{"compound": "CoRu", "space_group": "P4/mmm", "system": "(110) surface, 7.2 Å film", "method": "DFT (PBE)", "average DOS within approximately ±0.2 eV of the Fermi level [states/eV per atom]": 1.536, "spin polarization near the Fermi level [%]": -4.99}
{"compound": "(010) HfZrO4 surface", "space_group": "No. 59", "system": "3.6 Å thick layer", "method": "r2SCAN meta-GGA", "mean distance to the closest neighbouring atom [angstrom]": 1.984, "film thickness t from the outermost nuclear positions [angstrom]": 1.896, "shortest interatomic distance d_min [angstrom]": 1.972}
{"compound": "In2Ga2Se3Te", "space_group": "Pm", "system": "sheet, 1 layer", "method": "HSE06@PBE", "remark": "doubtful", "ionization energy [eV]": 5.68}
{"compound": "HfZrTiN3", "space_group": "No. 156", "system": "F dopant on a N site (site 4 of 6), F doping level: 16.7%", "method": "DFT (PBE)", "average DOS within approximately ±0.4 eV of the Fermi level [states/eV per atom]": 0.445}
{"compound": "NbWS4", "space_group": "P-6m2", "system": "neutral Nb vacancy, 24-atom cell, from the pure elements", "method": "PBE+D3(BJ)", "energy of formation [eV]": 5.77}
{"compound": "(111) Cu2O surface", "space_group": "No. 224", "system": "9.8 Å thick layer", "measured": "bulk Cu2O (Pn-3m): band gap = 2.0 eV (bulk)", "method": "revPBE", "calculated Eg^dir [eV]": 0.577}
{"compound": "MgZnO2", "space_group": "P3m1", "system": "(11-20) surface, 4.9 Å film", "method": "DFT (PBEsol)", "remark": "doubtful: it includes the strain energy of another functional's geometry", "surface energy σ [J m-2]": 1.42}
{"compound": "InGa6As2Sb5", "space_group": "R3m", "method": "PW91", "remark": "doubtful: it includes the strain energy of another functional's geometry", "formation energy [eV per atom]": -0.16}